Simulation summary

DD-PBE0 on HSE06 geometries predicts that Co on Zn's site in wurtzite ZnO (P63mc) (charge +1, spin 2, about Cs symmetry, nucleus: Zn with 4 O at 1.96 to 2.02 Å, 3.24 Å from the atom with the most spin) (remark: the isotropic part lacks core polarization) has a ⁶⁷Zn Fermi contact parameter a of 0.27 MHz and a Zn-67 anisotropic HFCC A_dip (A∥ = A_iso + 2A_dip) of 0.28 MHz.

PBEsol on HSE06 geometries gives a Ga-on-Zn antisite paired with a native O interstitial in monoclinic ZnGaInO4 (P2/m, no. 10) (Ga and Zn ordered in rows, charge 0, spin 1/2, about C1 symmetry, nucleus: Zn with 6 O at 2.00 to 2.29 Å, 2.29 Å from the atom with the most spin) (remark: this charge is never the stable one; the isotropic part lacks core polarization) a ⁶⁷Zn Fermi contact parameter a of -6.00 MHz and a Zn-67 anisotropic HFCC A_dip (A∥ = A_iso + 2A_dip) of 3.15 MHz.